First-principles data

ZnIr₄Sc₅ (P4/mmm, tetragonal)
functional: DFT (r2SCAN)
mean Bader atomic volume of scandium: 9.9 Å3
mean Bader atomic volume of iridium: 24.4 Å3
mean Bader atomic volume of zinc: 21.9 Å3

C₁₄H₂₄N₆Rb₂ (P1̄, triclinic)
functional: r²SCAN+rVV10
mean Bader atomic volume of rubidium: 24.2 Å3
mean Bader atomic volume of carbon: 9.5 Å3
mean Bader atomic volume of nitrogen: 14.5 Å3
mean Bader atomic volume of hydrogen: 5.7 Å3

FeY₃B₇ (Cmcm, orthorhombic)
functional: DFT (r2SCAN)
mean Bader atomic volume of yttrium: 13.6 Å3
mean Bader atomic volume of iron: 10.4 Å3
mean Bader atomic volume of boron: 10.5 Å3

silver nitrate phase II
functional: DFT (r2SCAN)
mean Bader atomic volume of silver: 18.4 Å3
mean Bader atomic volume of nitrogen: 5.5 Å3
mean Bader atomic volume of oxygen: 13.2 Å3

BaSc2O4 (Cmcm)
functional: DFT (r2SCAN)
mean Bader atomic volume of barium: 20.7 Å3
mean Bader atomic volume of scandium: 8.8 Å3
mean Bader atomic volume of oxygen: 14.1 Å3

NiAs-type magnesium selenide
functional: DFT (r2SCAN)
mean Bader atomic volume of magnesium: 6.0 Å3
mean Bader atomic volume of selenium: 35.1 Å3

Y₈As₃NSe₄ (R3̄m, rhombohedral)
functional: DFT (r2SCAN)
mean Bader atomic volume of yttrium: 15.6 Å3
mean Bader atomic volume of arsenic: 31.9 Å3
mean Bader atomic volume of nitrogen: 20.4 Å3
mean Bader atomic volume of selenium: 32.1 Å3

Sn₂AgLa₂ (P4/mbm, tetragonal)
functional: DFT (r2SCAN)
mean Bader atomic volume of lanthanum: 25.9 Å3
mean Bader atomic volume of silver: 29.7 Å3
mean Bader atomic volume of tin: 32.3 Å3

PtPdCa (Imma, orthorhombic)
functional: DFT (r2SCAN)
mean Bader atomic volume of calcium: 13.2 Å3
mean Bader atomic volume of palladium: 19.9 Å3
mean Bader atomic volume of platinum: 23.0 Å3

Tl₂TeI₈ (C2/m, monoclinic)
functional: r²SCAN+rVV10
mean Bader atomic volume of thallium: 29.6 Å3
mean Bader atomic volume of tellurium: 23.3 Å3
mean Bader atomic volume of iodine: 48.2 Å3

K3La2BiS6 (C2/m)
functional: r²SCAN+rVV10
mean Bader atomic volume of potassium: 21.2 Å3
mean Bader atomic volume of lanthanum: 21.4 Å3
mean Bader atomic volume of bismuth: 22.6 Å3
mean Bader atomic volume of sulfur: 34.6 Å3

WNbB (Cmcm, orthorhombic)
functional: DFT (r2SCAN)
mean Bader atomic volume of niobium: 12.3 Å3
mean Bader atomic volume of tungsten: 17.0 Å3
mean Bader atomic volume of boron: 9.4 Å3